Computed values

Hf2Zr4Ga3N3 (P1) by LDA (remark: doubtful: it includes the strain energy of another functional's geometry) → mixing enthalpy with respect to R3m Hf2GaN and R3m Zr2GaN -0.596 meV atom⁻¹